Crystal  Space group  Case  Method  Remark  ΔE vs. P2/m order [meV per atom]
orthorhombic NbTaHf2C4  Cmmm  -  DFT (PBEsol)  doubtful: it includes the strain energy of another functional's geometry  20.29
monoclinic ZrHf2C3  P2_1/m  -  DFT (PBE)  doubtful: it includes the strain energy of another functional's geometry  -0.406
monoclinic Sn2S3Se  Cm  Cm site ordering  DFT-LDA  doubtful: it includes the strain energy of another functional's geometry  0.013
orthorhombic AlGaY2N4  Imma  Imma-ordered, unlike-pair fraction 62%  AM05  doubtful: it includes the strain energy of another functional's geometry  71.82
trigonal Zn2MgO3  P-3m1  -  LDA+U  doubtful: it includes the strain energy of another functional's geometry  4.844